Computed values

Task: estimate the r2SCAN+rVV10 result for a surface Zn atom (bonded to 4 O; 1.3 Å below the adsorbate-free surface's top heavy atom; one of 2 alike) beside the adsorbed product of the step O-ZnEt* + N2O → O-Zn(OEt)* + N2 (earlier: ZnEt2 binds at O-H and loses Et as C2H6) on hydroxyl-terminated wurtzite ZnO(0001) with bridging OH at a surface density of 5.6 nm⁻² (coverage 0.92 × 10¹⁴ cm⁻²) (remark: the slab has an unscreened polarization field; the product may have lower forms).
Answer: distance from Zn to its nearest bonded O neighbour 1.97 Å and longest Zn–O bond length 2.04 Å